Computed values

tetragonal Ti2RuRh9 (P4/mmm, No. 123) by r2SCAN → electronic density of states at the Fermi level N(EF) 0.72 per eV per atom